Cu4Zn2Sn2SeS7 (P1), close pair
functional: MS0
remark: doubtful
calculated width of the largest electronic gap close to EF: 0.459 eV

HfSc₂Ca₃As₆ (C2/m)
functional: r²SCAN
density of electronic states g(E) within roughly 0.4 eV on either side of the Fermi level: 0.421 states/eV per atom

Ru₁₇Zr (C2/m), close pair
functional: TM
density of electronic states g(E) within roughly 0.4 eV on either side of the Fermi level: 0.885 states/eV per atom

CaCu4Al8 (I4/mmm)
functional: r²SCAN
calculated bandgap: 0.00 eV

MoV₂B₄ (Immm)
functional: SG4
density of electronic states g(E) within roughly 0.4 eV on either side of the Fermi level: 0.415 states/eV per atom

Pt2Ni (I41/amd), (001) surface, 5.7 Å film
functional: vdW-DF-C09
density of electronic states g(E) within roughly 0.2 eV on either side of the Fermi level: 1.631 states/eV per atom
spin polarisation near the Fermi level: -38.53 %
maximum site-projected spin moment: 0.897 μ_B

In₅P₃S₃ (Pm), Pb dopant on an In site (next to 1 P and 3 S), 1 in 15
functional: r²SCAN+rVV10
remark: doubtful: it includes the strain energy of another functional's geometry
substitution energy: 1.59 eV

ZrTa3Nb4 (P4/mmm)
functional: GGA-PBEsol
density of electronic states g(E) within roughly 0.4 eV on either side of the Fermi level: 1.463 states/eV per atom